## WMo3S8 (Pmm2)
PBE+D3(BJ) results
energy of formation: -0.99 eV/atom

## Mn2RuNbO6 (R3)
MACE-MPA-0 (machine-learned potential) results
remark: not the ground state; without LO-TO splitting
top optical phonon: 654 cm-1